PBEsol predicts that CaY2Pt3 (P4/mmm) has a density of electronic states g(E) within roughly 0.2 eV on either side of the Fermi level of 0.461 states/eV per atom, a Voigt–Reuss–Hill shear modulus of 36.60 GPa, a VRH-averaged elastic modulus E of 97.51 GPa, an elastic stiffness coefficient c11 of 138.4 GPa, an elastic stiffness coefficient c12 of 82.22 GPa and an elastic stiffness coefficient c13 of 72.95 GPa.
LDA predicts that Cr2Sn (I4/mmm, No. 139) has a density of electronic states g(E) within roughly 0.2 eV on either side of the Fermi level of 0.787 states/eV per atom and an average Fermi velocity of 3.459 10⁵ m/s.
MGGAC gives RhB (Immm) a density of electronic states g(E) within roughly 0.2 eV on either side of the Fermi level of 0.415 states/eV per atom and an average Fermi velocity of 3.831 10⁵ m/s.
optB86b-vdW predicts that CaNPd (P42/mmc, No. 131) has a density of electronic states g(E) within roughly 0.2 eV on either side of the Fermi level of 0.452 states/eV per atom.
PBEsol predicts that CaLaPdZn2 (Imm2) (+2.4% biaxial strain in the (100) plane, other dimensions held) has a density of electronic states g(E) within roughly 0.2 eV on either side of the Fermi level of 0.705 states/eV per atom, a strain energy of 9.812 meV per atom and a half-trace of the in-plane stress tensor (compression negative) of 2.805 GPa.
LDA predicts that NiPt4Al5 (P4/mmm) has a density of electronic states g(E) within roughly 0.2 eV on either side of the Fermi level of 0.351 states/eV per atom.
PBEsol gives CuInY (P63/mmc, No. 194) (keeping the ScCuIn lattice) a density of electronic states g(E) within roughly 0.2 eV on either side of the Fermi level of 0.606 states/eV per atom, a direction-averaged Drude plasma frequency of 5.472 eV, an ab-plane unscreened plasma frequency of 4.421 eV, an unscreened plasma frequency along c of 7.123 eV, a direction-averaged ρλ of 10.07 10⁻¹⁶ Ω m² and a basal-plane ρλ of 15.20 10⁻¹⁶ Ω m².
HSE06 gives InPd3 (Pm-3m, No. 221) a density of electronic states g(E) within roughly 0.2 eV on either side of the Fermi level of 0.417 states/eV per atom and an average Fermi velocity of 6.505 10⁵ m/s.
SG4 gives Sc2ZnAl (P4/mmm) (+3% biaxial strain in the (110) plane, other dimensions held) a density of electronic states g(E) within roughly 0.2 eV on either side of the Fermi level of 0.668 states/eV per atom, an average Fermi velocity of 3.472 10⁵ m/s, a strain energy of 19.56 meV per atom and a half-trace of the in-plane stress tensor (compression negative) of 5.404 GPa.
LDA predicts that MoP (P-6m2) (+0.5% biaxial strain in the (0001) plane) has a density of electronic states g(E) within roughly 0.2 eV on either side of the Fermi level of 0.422 states/eV per atom and an average Fermi velocity of 5.859 10⁵ m/s.
WC predicts that Ag2CuIn (F-43m, No. 216) has a density of electronic states g(E) within roughly 0.2 eV on either side of the Fermi level of 0.264 states/eV per atom and an average Fermi velocity of 13.32 10⁵ m/s.
LDA predicts that CaZn2 (Fd-3m, No. 227) has a density of electronic states g(E) within roughly 0.2 eV on either side of the Fermi level of 0.527 states/eV per atom.